Calculated properties

Task: estimate the scalar-relativistic ωB97M-V result for an isolated pair of neutral Be and O atoms (lowest electronic state found, relative to the separate atoms) (remark: not checked against measurements).
Answer: two-body interaction energy at 0.05 Å separation 6743.7 eV, two-body interaction energy at 0.07 Å separation 4336.8 eV, two-body interaction energy at 0.1 Å separation 2628.1 eV, two-body interaction energy at 0.125 Å separation 1872.0 eV, two-body interaction energy at 0.15 Å separation 1387.6 eV and two-body interaction energy at 0.2 Å separation 818.6 eV

Task: estimate the r²SCAN-D4/SMD//B3LYP-D4 result for aqueous Si-N scission with HF as the etching species (Si(OH)3-NHSi(CH3)3 cluster for SiCN) (3 additional explicit water molecules, 1 M etchant, associative mechanism) (remark: this method missed its lab check).
Answer: complexation free energy at 25 °C (reactant complex minus separated reactants) 2.1 kJ mol⁻¹, ΔG_TS1 relative to the sum of the isolated reactants (Si–F bond making, T = 25 °C) 18.1 kJ mol⁻¹, Gibbs free energy of the intermediate (adduct) relative to the separated reactants at 25 °C -21.2 kJ mol⁻¹, Gibbs free energy change ΔG on going from the separated reactants to the second TS (Si–N scission) at 25 °C -8.0 kJ mol⁻¹ and Gibbs free energy of the product complex relative to the separated reactants at 25 °C -45.2 kJ mol⁻¹

Task: estimate the RPBE at r²SCAN's lattice result for the (S_Si–Cl_i) defect complex in diamond cubic Si (defect charge +1, Cs point symmetry).
Answer: d(Cl–Si) at the defect (64-atom host supercell, 1 k-point) 2.083 Å and mean bond length d_S–Si from the defect S to its 3 nearest Si atoms (64-atom host supercell, 1×1×1 k-mesh) 2.334 Å

Q: What does r2SCAN give for a H_i center in W2C (P-31m, trigonal) (another low-energy site, H with 6 W and 2 C neighbors, 2.10 Å from the nearest ideal W lattice position) (remark: rough, from a coarse k-mesh)?
A: The defect relaxation volume is 1.1 Å3.